V6Ge2P (P31m), neutral Ge vacancy, 27-atom cell, from the pure elements by LDA (remark: doubtful: it includes the strain energy of another functional's geometry) => defect formation energy 3.12 eV
intermetallic TaPt₂ (I4/mmm), (1 1 0) facet, 11.9-Å-thick slab by r²SCAN => density of states within about 0.2 eV of the Fermi level 0.458 states/eV per atom
La₅As₄Bi (I4/mmm), (1 1 0) facet, 6.2-Å-thick slab by r²SCAN => ionization potential 3.81 eV
K₂Ag₂GeS₄ (Fddd), (0 0 1) facet, 5.2-Å-thick slab by LDA => ionization potential 5.29 eV